First-principles data

formula & case & method & remark & result \\
\hline
TiCl4/fluorinated rutile-TiO2(110) (F_t 5.2 nm⁻², F_br 5.2 nm⁻²) & coverage 0.87 per nm², intact & RPBE-D3//r2SCAN+rVV10 & not checked against measurements; depends on the slab's thickness; the surface is metastable, as it has a lower form & binding energy to the surface (negative if bound) -0.36 eV \\
additional O atom in a-W36Si14N50 & mean over cells, most stable site half filled in equilibrium with ideal triplet O2 gas & RPBE on rescaled r2SCAN geometries & not checked against measurements; a learned potential made the glass & log₁₀(P_gas/1 bar) at T = 25 °C -105.6; log₁₀(P_gas/1 bar) at T = 100 °C -82.4; log₁₀(P_gas/1 bar) at T = 400 °C -41.5 \\